Computed values

According to BLYP, Re substituting for Ir in fcc Ir (space group Fm-3m) (6.25% Re) has a DOS within ~0.4 eV of EF of 1.046 states/eV per atom.
According to HISS, tantalum replacing hafnium (Ta_Hf) in HfMoCr4 (space group F-43m, cubic) (1 out of 4) has a DOS within ~0.4 eV of EF of 0.573 states/eV per atom.